[r²SCAN molecular dynamics] fluorinated m-HfO2(001) (7.6 bridging F nm⁻²), further modified with 0.9 nm⁻² of O each replaced by 2 F, recoil ejection of HfF4 from the surface, kick along the outward normal to the group HfF4 as a whole with ligands that it shared with its neighbours, which has 3 Hf-O and 3 F-Hf bonds to the surface and whose Hf lies 1.70 Å below the highest atom, 1.06 nm² cell at 0 K, one trajectory after a recoil of 12.74 eV (remark: may be off, as the trajectory didn't conserve energy well): max. HfF4 restoring force = 6.11 eV/Å, Δz of HfF4 at F_max = 0.51 Å, polar emission angle of HfF4 on clearing the surface = 13 degrees, surface-parallel component of the HfF4 translational energy at escape = 0.10 eV, E_kin (rot. + vib.) of the outgoing HfF4 as it escapes the surface = 1.18 eV, lattice kinetic energy as the departing HfF4 clears the slab = 1.46 eV